Simulation summary

InGaAlAs3 [Imm2], (010) surface, 6.2 Å film; PET-OMat-S (machine-learned potential); γ_surf 0.59 J/m²
cubic Si₄GeC₃ [P-43m], neutral Si monovacancy, 32-atom cell; PBE; mean outward relaxation of the nearest neighbours around the defect -0.420 angstrom; greatest distance moved by any host atom 1.734 angstrom
Ni3Al5 [C2/m]; PBE; electronic DOS in a window of about ±0.4 eV centered on the Fermi energy 0.408 states/eV per atom
monoclinic Bi₂InSbTe₆ [Cm], 2D form, 1 layer; r2SCAN+D3(BJ); cleavage energy Ecl 0.32 J/m²